Relaxed structures from a DFT study of Ir on Ge's site in Ge4Se3S (P-1)

They can include metastable forms and reference structures, such as a clean host or a free molecule. Learned potentials proposed many of the starting structures, and made any amorphous part.

A periodic cell (Ge71IrS18Se54, charge -1), relaxed in r2SCAN+rVV10:
144
Lattice="7.2487 8.5952 -10.8559 7.1351 8.7137 10.8612 10.3895 -8.62 10.8881" pbc="T T T"
S 5.462 6.327 -7.014
Se 7.924 9.242 -6.925
Ge 7.827 6.648 -6.591
Ge 13.417 4.624 -4.074
Ge 7.545 4.655 -4.125
Ge 10.014 7.624 -4.104
Ge 12.301 10.452 -4.065
Se 9.246 10.826 -3.935
Se 10.063 5.062 -3.824
S 12.39 8.013 -3.769
Se 7.069 5.235 -1.674
Ge 6.908 7.825 -1.653
Se 9.454 7.996 -1.651
Se 4.693 2.238 -1.61
Se 10.57 2.187 -1.599
Se 12.979 5.097 -1.589
Se 11.943 10.874 -1.563
Ge 2.168 1.902 -1.4
Ge 8.04 1.882 -1.383
Ge 4.59 4.79 -1.366
Ge 12.826 7.646 -1.403
Ge 9.391 10.54 -1.432
Ge 11.795 13.418 -1.377
Ge 13.922 1.853 -1.335
Ge 10.466 4.719 -1.323
Ge 6.017 1.03 1.395
Ge 11.873 1.018 1.438
Ge 17.671 1.029 1.445
Ge 10.846 6.833 1.378
Ge 13.278 9.688 1.446
Ge 15.606 12.609 1.377
Ge 8.495 3.9 1.455
Ge 14.359 3.861 1.543
Ge 16.767 6.665 1.515
Se 9.312 0.678 1.575
Se 5.961 3.583 1.642
Se 8.336 6.454 1.633
Se 10.746 9.369 1.643
Se 13.104 12.227 1.649
Se 3.482 0.677 1.684
Se 11.821 3.581 1.652
Se 14.238 6.43 1.675
Se 16.674 9.218 1.721
Se 15.507 15.132 1.74
Se 15.282 0.683 1.975
Se 17.68 3.479 2.011
S 4.09 -2.241 3.827
S 9.891 -2.248 3.788
S 8.934 3.52 3.815
S 7.832 9.337 3.794
S 13.711 9.324 3.817
Se 6.443 0.699 3.868
Se 12.061 0.753 3.906
S 3.123 3.549 3.854
S 14.636 3.661 3.939
Se 5.391 6.501 3.855
Se 11.253 6.491 3.875
Se 16.035 12.212 3.873
Ge 6.48 -1.835 4.137
Ge 9.071 1.069 4.088
Ge 5.508 3.943 4.136
Ge 11.303 3.916 4.129
Se 17.178 6.286 4.054
Ge 7.913 6.915 4.118
Ge 13.774 6.894 4.145
Ge 10.213 9.727 4.126
Ge 12.658 12.635 4.141
Ge 12.252 -1.724 4.175
Ge 3.245 1.127 4.201
Ge 19.703 6.82 4.212
Ge 16.09 9.673 4.181
Ge 18.555 12.642 4.153
Ge 16.904 3.697 4.452
Ge 14.985 1.257 4.835
Ir 17.172 1.667 5.892
Ge 14.561 -1.044 6.628
Ge 10.844 1.833 6.749
Ge 19.481 4.699 6.72
Ge 13.357 4.893 6.744
Ge 12.03 -3.954 6.769
Ge 8.597 -0.984 6.776
S 16.969 -0.603 6.808
Ge 7.578 4.788 6.792
Ge 9.893 7.6 6.778
Ge 21.678 7.59 6.82
Ge 15.749 7.695 6.756
Ge 18.254 10.55 6.782
Ge 12.358 10.578 6.765
Se 14.571 -3.568 7.009
Se 8.688 -3.545 7.047
Se 13.357 2.306 6.954
S 15.756 5.29 7.013
S 10.984 -0.598 7.077
Se 7.629 2.251 7.062
S 9.967 5.178 7.109
S 21.823 5.18 7.129
Se 12.413 8.024 7.052
Se 18.293 8.011 7.055
S 14.737 10.949 7.103
S 20.634 10.921 7.14
Se 16.529 2.242 8.302
Se 14.045 -0.621 9.125
Ge 16.31 4.601 9.228
Se 18.819 5.091 9.18
Se 9.207 -6.396 9.322
Se 11.616 -3.484 9.276
Se 8.109 -0.639 9.27
Ge 14.182 1.916 9.285
Se 10.565 2.26 9.266
Se 12.919 5.149 9.254
Se 7.072 5.157 9.288
Se 21.218 8.027 9.311
Se 9.463 8.066 9.274
Se 15.323 8.057 9.259
Ge 11.508 -0.92 9.426
Ge 9.099 -3.848 9.547
Ge 10.402 4.804 9.476
Ge 18.698 7.618 9.55
Ge 8.042 1.902 9.554
Ge 6.956 7.693 9.557
Ge 12.816 7.683 9.56
Ge 15.353 -1.811 12.24
Ge 14.235 3.957 12.237
Ge 20.124 4.034 12.241
Ge 11.929 1.014 12.347
Ge 17.803 1.056 12.311
Ge 16.626 6.843 12.275
Ge 10.774 6.852 12.335
Ge 12.945 -4.757 12.418
Ge 22.546 6.937 12.372
Se 15.267 0.735 12.482
Se 11.727 3.566 12.521
Se 17.608 3.6 12.459
Se 14.107 6.498 12.502
Se 12.837 -2.201 12.556
Se 20.016 6.561 12.563
S 12.366 0.668 14.713
Se 14.649 3.627 14.744
Se 20.517 3.651 14.742
Ge 14.751 1.074 14.99
Ge 17.167 4.063 14.96
Ge 16.855 1.965 17.684
Se 16.943 -0.582 17.939
S 19.243 2.339 17.976

A periodic cell (Ge71IrS18Se54, charge -3), relaxed in r2SCAN+rVV10:
144
Lattice="7.2487 8.5952 -10.8559 7.1351 8.7137 10.8612 10.3895 -8.62 10.8881" pbc="T T T"
S 5.491 6.35 -7.021
Se 7.868 9.266 -6.909
Ge 7.869 6.674 -6.653
Ge 13.425 4.628 -4.069
Ge 7.505 4.692 -4.053
Ge 9.984 7.635 -4.09
Ge 12.267 10.461 -4.071
S 6.654 7.722 -3.885
Se 9.226 10.802 -3.918
Se 4.184 4.958 -3.826
Se 10.04 5.074 -3.821
S 12.371 8.021 -3.777
Se 4.688 2.161 -1.592
Se 10.56 2.189 -1.61
Se 7.12 5.044 -1.551
Se 12.976 5.1 -1.593
Se 9.481 7.973 -1.618
Se 11.935 10.87 -1.559
Ge 6.941 7.633 -1.531
Ge 8.027 1.85 -1.404
Ge 2.161 1.877 -1.382
Ge 12.813 7.652 -1.414
Ge 9.378 10.524 -1.423
Ge 11.797 13.415 -1.399
Ge 13.927 1.831 -1.327
Ge 4.61 4.691 -1.306
Ge 10.464 4.724 -1.327
Ge 6.013 1.04 1.415
Ge 11.901 1.032 1.437
Ge 17.678 1.172 1.43
Ge 10.886 6.824 1.398
Ge 16.765 6.883 1.424
Ge 15.659 12.651 1.403
Se 9.32 0.684 1.549
Ge 8.53 3.878 1.482
Ge 13.343 9.671 1.473
Se 14.258 6.433 1.634
Se 16.641 9.474 1.56
Se 3.46 0.741 1.671
Se 5.991 3.581 1.663
Se 11.892 3.576 1.652
Ge 14.496 3.831 1.714
Se 8.369 6.442 1.654
Se 10.793 9.367 1.66
Se 13.154 12.216 1.652
Se 15.494 15.206 1.687
Se 15.269 0.734 1.901
Se 17.674 3.602 1.984
S 9.916 -2.254 3.784
S 4.084 -2.176 3.805
S 8.996 3.497 3.825
S 3.114 3.588 3.842
S 7.861 9.336 3.799
S 13.806 9.291 3.819
Se 6.443 0.71 3.875
Se 12.025 0.755 3.906
Se 5.386 6.503 3.854
Se 11.303 6.476 3.881
Se 17.07 6.762 3.883
Se 10.167 12.279 3.852
Se 16.064 12.274 3.864
Ge 6.467 -1.8 4.134
Ge 9.13 1.048 4.077
S 14.693 3.686 4.065
Ge 11.383 3.902 4.118
Ge 7.908 6.905 4.125
Ge 13.86 6.856 4.098
Ge 16.219 9.603 4.08
Ge 10.245 9.731 4.131
Ge 12.703 12.661 4.136
Ge 18.544 12.711 4.125
Ge 12.268 -1.721 4.175
Ge 3.185 1.166 4.196
Ge 5.486 3.939 4.151
Ge 19.54 6.997 4.154
Ge 15.004 1.277 4.881
Ge 17.07 3.737 4.92
Ir 17.127 1.583 5.965
Ge 14.698 -1.126 6.673
Ge 10.856 1.82 6.734
Ge 19.479 4.69 6.652
Ge 13.377 4.833 6.683
Ge 15.755 7.671 6.729
Ge 12.047 -3.972 6.788
Ge 8.607 -0.993 6.764
Ge 7.568 4.793 6.776
Ge 9.9 7.6 6.769
Ge 12.37 10.551 6.768
Ge 18.252 10.566 6.772
Se 7.605 2.259 7.034
Se 13.357 2.259 6.989
S 15.775 5.247 7.006
Se 18.295 8.015 7.029
Se 8.693 -3.545 7.074
S 10.985 -0.608 7.083
S 9.962 5.186 7.094
S 21.85 5.164 7.105
Se 12.416 7.995 7.054
S 14.732 10.926 7.101
S 20.634 10.923 7.143
Se 16.508 2.153 8.359
Se 18.808 5.072 9.14
Se 14.055 -0.666 9.155
Se 8.093 -0.62 9.245
Se 10.542 2.272 9.239
Ge 16.312 4.545 9.237
Se 12.929 5.116 9.221
Se 15.337 8.007 9.231
Se 9.208 -6.415 9.304
Se 11.622 -3.5 9.285
Ge 14.161 1.865 9.338
Se 7.072 5.163 9.275
Se 21.209 8.006 9.285
Se 9.449 8.054 9.269
Ge 11.524 -0.943 9.442
Ge 8.012 1.927 9.527
Ge 10.409 4.809 9.459
Ge 18.689 7.59 9.526
Ge 9.114 -3.869 9.594
Ge 12.833 7.635 9.557
Ge 6.942 7.694 9.56
Ge 15.338 -1.806 12.238
Ge 14.272 4.008 12.217
Ge 20.171 4.05 12.241
Ge 17.852 1.043 12.31
Ge 11.925 1.15 12.261
Ge 10.756 6.929 12.309
Ge 16.646 6.858 12.268
Ge 12.868 -4.7 12.374
Se 17.657 3.594 12.443
Ge 22.565 6.99 12.355
Se 12.827 -2.133 12.537
Se 15.313 0.747 12.455
Se 11.765 3.681 12.479
Se 14.131 6.529 12.495
Se 20.031 6.577 12.557
S 12.383 0.828 14.636
Se 14.69 3.653 14.725
Ge 14.759 1.111 14.946
Ge 17.203 4.06 14.941
Ge 14.434 -1.025 17.64
Ge 16.852 1.966 17.669
Se 16.942 -0.58 17.931
S 19.234 2.325 17.986

A periodic cell (Ge71IrS18Se54, charge -2, atomic moments summing to 0.7 μB), relaxed in r2SCAN+rVV10:
144
Lattice="7.2487 8.5952 -10.8559 7.1351 8.7137 10.8612 10.3895 -8.62 10.8881" pbc="T T T"
S 5.487 6.319 -7.02
Se 7.908 9.226 -6.9
Ge 7.862 6.63 -6.635
Ge 7.529 4.646 -4.092
Ge 13.418 4.619 -4.068
Ge 10.004 7.614 -4.098
Ge 12.294 10.44 -4.07
S 6.596 7.84 -3.978
Se 9.229 10.797 -3.928
Se 10.054 5.052 -3.822
S 12.384 8 -3.772
Se 4.689 2.178 -1.595
Se 10.566 2.173 -1.602
Se 7.093 5.119 -1.613
Se 12.976 5.087 -1.588
Ge 6.916 7.705 -1.592
Se 9.461 7.972 -1.638
Se 11.928 10.862 -1.566
Ge 8.034 1.849 -1.39
Ge 2.16 1.875 -1.385
Ge 12.821 7.637 -1.407
Ge 9.376 10.519 -1.428
Ge 11.779 13.405 -1.401
Ge 13.917 1.834 -1.327
Ge 4.6 4.718 -1.329
Ge 10.464 4.709 -1.324
Ge 6.021 1.027 1.408
Ge 11.902 1.014 1.443
Ge 10.877 6.813 1.393
Ge 15.638 12.619 1.387
Ge 17.678 1.115 1.469
Ge 8.519 3.88 1.469
Ge 16.779 6.794 1.47
Ge 13.322 9.663 1.46
Se 9.33 0.673 1.557
Ge 14.447 3.835 1.64
Se 8.361 6.438 1.641
Se 16.658 9.373 1.607
Se 13.137 12.207 1.647
Se 3.477 0.705 1.683
Se 5.983 3.573 1.652
Se 11.873 3.568 1.656
Se 14.257 6.422 1.652
Se 10.781 9.352 1.652
Se 15.503 15.16 1.704
Se 15.285 0.698 1.975
Se 17.673 3.541 2.087
S 9.908 -2.26 3.784
S 4.094 -2.216 3.814
S 8.972 3.492 3.819
S 7.852 9.324 3.796
S 13.773 9.296 3.816
Se 6.452 0.696 3.874
Se 12.051 0.74 3.912
S 3.135 3.554 3.858
Se 5.399 6.494 3.858
Se 11.291 6.471 3.882
Se 17.115 6.599 3.949
Se 16.058 12.231 3.866
Se 10.154 12.262 3.854
S 14.654 3.658 4.018
Ge 6.481 -1.825 4.132
Ge 9.109 1.043 4.078
Ge 5.51 3.933 4.144
Ge 11.35 3.895 4.126
Ge 7.919 6.896 4.12
Ge 13.835 6.862 4.116
Ge 16.172 9.632 4.105
Ge 10.234 9.715 4.125
Ge 12.687 12.629 4.133
Ge 18.559 12.669 4.127
Ge 12.264 -1.739 4.18
Ge 3.229 1.131 4.207
Ge 19.589 6.938 4.19
Ge 16.954 3.691 4.731
Ge 15.003 1.235 4.88
Ir 17.16 1.576 5.956
Ge 14.617 -1.115 6.662
Ge 10.857 1.813 6.736
Ge 19.462 4.673 6.674
Ge 13.365 4.85 6.709
Ge 15.76 7.672 6.726
Ge 12.029 -3.976 6.795
Ge 8.602 -0.999 6.769
Ge 7.572 4.778 6.78
Ge 9.893 7.592 6.775
Ge 21.663 7.582 6.801
Ge 12.36 10.549 6.771
Ge 18.256 10.549 6.779
Se 14.563 -3.64 7.044
Se 7.617 2.241 7.05
Se 13.364 2.269 6.98
S 15.769 5.252 6.994
Se 18.298 8.003 7.047
Se 8.688 -3.556 7.06
S 10.984 -0.619 7.084
S 9.96 5.173 7.101
S 21.806 5.169 7.101
Se 12.411 7.996 7.055
S 14.735 10.921 7.103
S 20.637 10.915 7.145
Se 16.516 2.171 8.351
Se 14.043 -0.662 9.149
Se 18.812 5.068 9.15
Se 10.554 2.253 9.248
Ge 16.31 4.558 9.221
Se 12.926 5.121 9.233
Se 15.332 8.019 9.236
Se 9.2 -6.414 9.327
Se 11.611 -3.503 9.296
Se 8.103 -0.638 9.258
Ge 14.165 1.87 9.326
Se 7.055 5.156 9.272
Se 9.449 8.047 9.274
Se 21.208 8.007 9.305
Ge 11.508 -0.944 9.441
Ge 8.028 1.906 9.546
Ge 10.407 4.792 9.465
Ge 18.689 7.59 9.545
Ge 9.096 -3.865 9.57
Ge 12.827 7.647 9.558
Ge 6.938 7.687 9.555
Ge 15.347 -1.825 12.246
Ge 14.264 3.979 12.221
Ge 20.158 4.031 12.244
Ge 17.835 1.041 12.312
Ge 11.933 1.091 12.292
Ge 16.639 6.843 12.27
Ge 10.769 6.888 12.32
Ge 12.887 -4.732 12.422
Se 17.643 3.59 12.448
Ge 22.558 6.958 12.367
Se 15.297 0.728 12.468
Se 11.755 3.631 12.486
Se 14.122 6.508 12.494
Se 12.835 -2.169 12.56
Se 20.025 6.558 12.564
S 12.372 0.773 14.665
Se 14.675 3.637 14.731
Ge 17.19 4.051 14.948
Ge 14.753 1.092 14.963
Ge 16.846 1.957 17.689
Se 16.932 -0.591 17.934
S 19.231 2.32 17.988

A periodic cell (Ge71IrS18Se54, atomic moments summing to 0.8 μB), relaxed in r2SCAN+rVV10:
144
Lattice="7.2487 8.5952 -10.8559 7.1351 8.7137 10.8612 10.3895 -8.62 10.8881" pbc="T T T"
S 5.502 6.3 -7.023
Se 7.941 9.222 -6.939
Ge 7.872 6.617 -6.615
Ge 7.558 4.642 -4.137
Ge 13.422 4.623 -4.086
Ge 10.039 7.605 -4.123
Ge 12.338 10.422 -4.108
Se 9.13 10.821 -4.032
Se 10.076 5.049 -3.841
S 12.416 7.994 -3.781
Se 7.066 5.22 -1.691
Ge 6.914 7.803 -1.658
Se 9.457 7.994 -1.678
Se 4.692 2.234 -1.623
Se 10.58 2.178 -1.603
Se 12.987 5.086 -1.595
Se 11.852 10.876 -1.629
Ge 9.309 10.531 -1.499
Ge 2.168 1.887 -1.416
Ge 8.048 1.869 -1.393
Ge 13.916 1.857 -1.376
Ge 4.584 4.79 -1.388
Ge 12.847 7.632 -1.412
Ge 11.752 13.415 -1.424
Ge 10.471 4.712 -1.337
Ge 6.031 1.042 1.37
Ge 11.96 1.013 1.447
Ge 8.479 3.909 1.424
Ge 10.846 6.835 1.357
Ge 13.275 9.675 1.418
Ge 15.632 12.597 1.357
Ge 17.709 1.026 1.455
Ge 14.344 3.876 1.476
Ge 16.771 6.669 1.484
Se 9.421 0.66 1.618
Se 5.95 3.59 1.623
Se 8.334 6.458 1.61
Se 10.743 9.37 1.613
Se 13.121 12.216 1.621
Se 3.518 0.672 1.681
Se 11.824 3.571 1.654
Se 14.24 6.425 1.665
Se 16.676 9.219 1.702
Se 15.542 15.122 1.72
Se 15.319 0.672 2.033
Se 17.696 3.479 1.987
S 4.134 -2.249 3.82
S 9.971 -2.24 3.806
S 8.917 3.54 3.793
S 3.12 3.559 3.831
Se 5.393 6.509 3.835
S 7.837 9.331 3.775
S 13.715 9.329 3.794
Se 10.149 12.249 3.833
Se 6.476 0.703 3.857
Se 12.245 0.713 3.942
S 14.66 3.645 3.898
Se 11.242 6.484 3.858
Se 16.052 12.205 3.852
Se 17.172 6.287 4.027
Ge 6.522 -1.852 4.13
Ge 9.02 1.103 4.106
Ge 11.287 3.924 4.135
Ge 5.504 3.957 4.12
Ge 7.916 6.912 4.101
Ge 13.762 6.909 4.136
Ge 10.221 9.703 4.106
Ge 12.682 12.595 4.114
Ge 18.579 12.627 4.135
Ge 12.347 -1.802 4.182
Ge 3.254 1.143 4.206
Ge 16.098 9.667 4.167
Ge 16.944 3.722 4.421
Ge 14.938 1.318 4.665
Ir 17.154 1.639 5.866
Ge 14.609 -1.044 6.598
Ge 10.838 1.823 6.73
Ge 19.43 4.733 6.691
Ge 13.339 4.901 6.741
Ge 12.033 -3.964 6.761
Ge 8.613 -1.001 6.764
S 16.995 -0.615 6.79
Ge 7.558 4.788 6.772
Ge 9.884 7.599 6.767
Ge 21.665 7.598 6.803
Ge 15.739 7.698 6.763
Ge 18.248 10.546 6.771
Ge 12.36 10.568 6.756
Se 13.344 2.307 6.921
Se 8.693 -3.56 7.036
Se 14.576 -3.564 6.985
Se 7.613 2.237 7.047
S 15.741 5.286 6.994
Se 12.412 8.013 7.039
Se 18.289 8.002 7.039
S 10.994 -0.607 7.061
S 9.948 5.172 7.086
S 21.775 5.175 7.087
S 14.742 10.938 7.093
S 20.634 10.916 7.111
Se 16.495 2.227 8.273
Se 14.056 -0.636 9.077
Ge 14.16 1.903 9.249
Ge 16.291 4.588 9.206
Se 12.905 5.143 9.246
Se 18.803 5.083 9.155
Se 9.207 -6.409 9.312
Se 11.624 -3.497 9.264
Se 8.132 -0.658 9.263
Se 10.544 2.253 9.253
Se 7.041 5.142 9.262
Se 15.321 8.043 9.265
Se 21.208 8.027 9.296
Se 9.459 8.051 9.261
Ge 11.519 -0.937 9.404
Ge 9.107 -3.861 9.533
Ge 8.038 1.882 9.547
Ge 10.382 4.799 9.451
Ge 18.687 7.614 9.532
Ge 6.945 7.681 9.529
Ge 12.809 7.677 9.547
Ge 15.355 -1.806 12.224
Ge 14.27 3.959 12.226
Ge 20.146 4.001 12.222
Ge 11.937 1.012 12.331
Ge 17.803 1.056 12.294
Ge 10.814 6.844 12.331
Ge 16.684 6.828 12.298
Ge 12.964 -4.756 12.389
Ge 22.577 6.902 12.39
Se 12.838 -2.205 12.529
Se 15.268 0.739 12.462
Se 11.754 3.567 12.506
Se 17.63 3.6 12.451
Se 14.155 6.503 12.5
Se 20.051 6.533 12.558
S 12.373 0.667 14.697
Se 14.67 3.631 14.734
Ge 12.461 -1.775 15.037
Ge 14.76 1.074 14.972
Ge 17.196 4.052 14.954
Ge 16.857 1.955 17.671
Se 16.936 -0.598 17.915
S 19.244 2.326 17.964

A periodic cell (Ge31IrS8Se24, charge -1), relaxed in r2SCAN+rVV10 with forces of up to 0.15 eV/Å left:
64
Lattice="-11.7588 0.0165 -0.0215 3.5389 -2.9523 -10.8487 -3.7098 -11.5476 0.0072" pbc="T T T"
Ge -11.734 -13.281 -9.468
Ge -6.943 -7.669 -9.493
Ge -1.034 -7.587 -9.468
Ge -9.387 -10.589 -9.377
Ge 1.416 -4.675 -9.413
Ge -5.697 -13.441 -9.342
Ge -3.379 -10.538 -9.348
Se -1.108 -5.009 -9.275
Ge -4.387 -4.83 -9.339
Se -5.917 -10.901 -9.202
Se -9.459 -8.038 -9.185
Se -3.564 -7.993 -9.216
Se -6.937 -5.119 -9.196
Se -8.228 -13.85 -9.099
Se -2.391 -13.708 -8.94
Se -0.068 -10.902 -8.833
S -9.899 -5.116 -7.097
S -8.788 -10.918 -7.035
Se -6.509 -8.011 -7.009
Se -0.742 -7.758 -6.997
S -3.922 -5.178 -6.997
Se -7.532 -2.308 -6.954
S -3.09 -10.785 -6.936
Se -1.499 -2.22 -6.841
Ge -6.402 -10.546 -6.722
Ge -3.962 -7.582 -6.719
Ge -10.025 -7.519 -6.705
Ge -7.52 -4.872 -6.688
Ge -1.468 -4.942 -6.727
Ge -8.681 -13.305 -6.591
Ge -2.787 -13.049 -6.472
Ge -12.467 -10.719 -6.069
Ir -8.813 -1.389 -5.064
Ge -10.242 -9.749 -4.237
Ge -11.221 -4.042 -4.208
Se -10.212 -12.344 -4.076
Ge -4.564 -9.655 -4.053
Ge -7.974 -6.909 -4.11
Ge -2.113 -6.851 -4.096
Ge -5.469 -3.96 -4.099
Ge -3.266 -1.141 -4.098
S -8.878 -3.831 -3.947
Se -4.506 -12.211 -3.843
S -7.874 -9.363 -3.801
S -2.137 -9.256 -3.841
Se -11.337 -6.572 -3.833
Se -5.444 -6.5 -3.787
S -3.101 -3.549 -3.741
Se -9.439 -0.801 -2.612
Ge -13.314 -9.985 -1.667
Se -10.82 -9.46 -1.727
Se -11.824 -3.604 -1.718
Se -6.037 -3.592 -1.652
Se -8.406 -6.522 -1.599
Se -2.519 -6.441 -1.593
Ge -8.579 -3.942 -1.578
Se -3.758 -0.656 -1.633
Se -4.973 -9.348 -1.536
Ge -6.308 -1.062 -1.509
Ge 0.03 -1.09 -1.528
Ge -7.533 -9.667 -1.422
Ge -2.593 -3.886 -1.384
Ge -10.909 -6.93 -1.334
Ge -5.035 -6.805 -1.277

A periodic cell (Ge31IrS8Se24, charge -1), relaxed in r2SCAN+rVV10 with forces of up to 0.20 eV/Å left:
64
Lattice="-11.7588 0.0165 -0.0215 3.5389 -2.9523 -10.8487 -3.7098 -11.5476 0.0072" pbc="T T T"
Ge -5.913 -13.422 -9.567
Ge -6.975 -7.653 -9.58
Ge -11.751 -13.462 -9.478
Ge -3.509 -10.552 -9.517
Ge -1.095 -7.704 -9.514
Ge -4.523 -4.789 -9.469
Ge -9.352 -10.586 -9.361
Ge 1.369 -4.852 -9.44
Se -7.04 -5.126 -9.254
Se -2.488 -13.867 -9.204
Se -8.398 -13.807 -9.199
Se -6.015 -10.901 -9.18
Se -9.477 -8.043 -9.234
Se -3.604 -8.023 -9.25
Se -1.149 -5.191 -9.214
Se -0.096 -10.968 -8.948
S -3.118 -10.931 -7.115
Se -6.544 -7.981 -7.054
S -9.95 -5.183 -7.086
S -4.061 -5.152 -7.095
S -8.906 -10.879 -7.009
Se -0.688 -8.034 -6.963
Se -7.689 -2.261 -7.009
Se -1.761 -2.246 -7.046
Ge -6.512 -10.508 -6.66
Ge -9.87 -7.591 -6.697
Ge -4.025 -7.557 -6.74
Ge -7.567 -4.779 -6.693
Ge -1.68 -4.77 -6.712
Ge 0.742 -1.828 -6.703
Ge -8.92 -13.291 -6.582
Ge -0.877 -10.504 -6.564
Ir -12.483 -11.09 -4.29
Ge -1.978 -6.992 -4.19
Ge -11.157 -3.99 -4.241
Se -10.272 -12.315 -4.075
Ge -10.454 -9.741 -4.127
Ge -7.895 -6.999 -4.111
Ge -5.464 -3.933 -4.138
Ge -3.168 -1.125 -4.132
Ge -4.538 -9.66 -4.035
Se -4.37 -12.212 -3.899
Se -5.377 -6.465 -3.856
S -8.873 -3.71 -3.938
S -7.671 -9.355 -3.8
Se -11.265 -6.563 -3.841
S -3.065 -3.55 -3.831
S -2.113 -9.394 -3.577
Se -9.366 -0.562 -2.044
Se -11.795 -3.531 -1.753
Se -2.458 -6.448 -1.692
Se -5.982 -3.564 -1.675
Se -3.639 -0.689 -1.669
Se -8.316 -6.5 -1.606
Ge -8.535 -3.92 -1.639
Ge -7.437 -9.667 -1.47
Se -10.709 -9.351 -1.543
Se -4.889 -9.316 -1.534
Ge -2.551 -3.89 -1.49
Ge -6.185 -1.031 -1.548
Ge -0.096 -1.01 -1.476
Ge -4.96 -6.77 -1.363
Ge -10.81 -6.837 -1.318
Ge -13.176 -9.763 -1.082

A periodic cell (Ge31IrS8Se24, charge -1), relaxed in r2SCAN+rVV10 with forces of up to 0.14 eV/Å left:
64
Lattice="-11.7588 0.0165 -0.0215 3.5389 -2.9523 -10.8487 -3.7098 -11.5476 0.0072" pbc="T T T"
Ge -6.954 -7.592 -9.584
Ge -11.675 -13.424 -9.488
Ge -5.816 -13.42 -9.491
Ge -9.303 -10.521 -9.459
Ge -3.441 -10.541 -9.488
Ge -1.052 -7.665 -9.517
Ge -4.5 -4.796 -9.421
Ge 1.409 -4.806 -9.351
Se -8.313 -13.799 -9.199
Se -5.95 -10.893 -9.232
Se -0.054 -10.905 -9.174
Se -9.445 -7.988 -9.203
Se -3.56 -8.024 -9.229
Se -7.018 -5.089 -9.206
Se -1.123 -5.14 -9.197
Se -2.4 -13.814 -9.003
S -8.835 -10.875 -7.086
S -2.991 -10.864 -7.093
Se -6.515 -7.957 -7.057
S -4.034 -5.13 -7.06
Se -0.644 -8.012 -7
S -9.964 -5.123 -7.013
Se -1.695 -2.202 -6.951
Se -7.569 -2.139 -7.008
Ge -8.781 -13.284 -6.691
Ge -12.333 -10.536 -6.68
Ge -6.453 -10.482 -6.727
Ge -9.884 -7.551 -6.66
Ge -4.004 -7.544 -6.718
Ge -1.632 -4.778 -6.685
Ge -2.974 -13.169 -6.6
Ge -7.609 -4.652 -6.546
Ir -10.317 -1.692 -4.349
Ge -10.153 -9.836 -4.185
Ge -7.902 -6.912 -4.159
Ge 0.339 -3.87 -4.164
Ge -7.031 -12.617 -4.085
Ge -4.39 -9.615 -4.069
Ge -1.979 -6.915 -4.133
Ge -5.499 -3.887 -4.111
S -8.916 -3.631 -4.106
Se -10.012 -12.318 -3.931
Se -11.263 -6.631 -3.865
S -7.784 -9.31 -3.814
S -2.004 -9.319 -3.836
Se -5.4 -6.446 -3.845
S -3.13 -3.473 -3.77
Se -4.313 -12.106 -3.662
Se -9.447 -0.861 -2.124
Se -10.741 -9.489 -1.693
Se -8.387 -6.415 -1.698
Ge -8.578 -3.828 -1.703
Ge -13.267 -9.876 -1.586
Se -4.88 -9.269 -1.573
Se -2.498 -6.421 -1.639
Se -11.885 -3.607 -1.612
Se -6.03 -3.566 -1.647
Se -3.485 -0.603 -1.562
Ge -6.051 -1.003 -1.463
Ge -7.402 -9.612 -1.437
Ge -10.873 -6.93 -1.414
Ge -2.632 -3.891 -1.397
Ge -4.996 -6.745 -1.34
Ge -0.039 -1.127 -1.121

A periodic cell (Ge31IrS8Se24, charge -3), relaxed in r2SCAN+rVV10 with forces of up to 0.15 eV/Å left:
64
Lattice="-11.7588 0.0165 -0.0215 3.5389 -2.9523 -10.8487 -3.7098 -11.5476 0.0072" pbc="T T T"
Ge -11.842 -13.365 -9.643
Ge -4.603 -4.811 -9.594
Ge -5.832 -13.476 -9.479
Ge -6.968 -7.765 -9.492
Ge -1.029 -7.61 -9.352
Ge 1.317 -4.737 -9.409
Se -8.398 -13.84 -9.292
Ge -9.316 -10.667 -9.346
Se -7.103 -5.23 -9.264
Se -5.843 -10.922 -9.229
Ge -3.271 -10.647 -9.211
Se -3.522 -8.076 -9.178
Se -1.213 -5.045 -9.209
Se -9.454 -8.122 -9.145
Se -2.469 -13.798 -9
Se -0.024 -10.986 -8.89
Se -7.376 -2.412 -7.217
S -9.944 -5.156 -7.066
S -4.123 -5.186 -7.129
S -8.668 -11.048 -7.026
Se -6.491 -8.048 -6.999
Se -1.936 -2.183 -6.999
S -2.994 -10.945 -6.865
Se -0.685 -7.87 -6.912
Ge -7.559 -4.891 -6.771
Ge -4.69 -1.921 -6.756
Ge -6.307 -10.605 -6.743
Ge -10.001 -7.551 -6.661
Ge -3.981 -7.565 -6.722
Ge -1.776 -4.709 -6.722
Ge 1.11 -1.883 -6.31
Ge -12.344 -10.973 -6.222
Ir -8.525 -1.641 -5.315
Ge -10.23 -9.781 -4.141
Ge -4.319 -9.777 -4.115
Ge -2.051 -6.982 -4.122
Ge -7.959 -6.896 -4.102
Ge 0.411 -3.97 -4.102
Ge -5.497 -3.901 -4.111
Ge -6.864 -12.64 -4.049
Se -10.103 -12.287 -3.912
S -9.016 -3.571 -3.855
S -7.848 -9.308 -3.754
Se -11.303 -6.52 -3.798
Se -5.435 -6.461 -3.795
Se -4.311 -12.283 -3.722
S -1.983 -9.355 -3.681
S -3.113 -3.516 -3.733
Se -9.463 -0.664 -1.686
Se -10.749 -9.395 -1.621
Se -4.896 -9.316 -1.599
Se -8.39 -6.405 -1.606
Se -2.513 -6.426 -1.594
Se -11.873 -3.584 -1.608
Se -6.049 -3.542 -1.638
Se -3.585 -0.628 -1.575
Ge -8.59 -3.817 -1.512
Ge -7.412 -9.64 -1.378
Ge -2.632 -3.899 -1.365
Ge -6.16 -0.992 -1.44
Ge -13.272 -9.773 -1.284
Ge -10.862 -6.867 -1.303
Ge -5.005 -6.793 -1.298
Ge -0.117 -1.044 -1.209
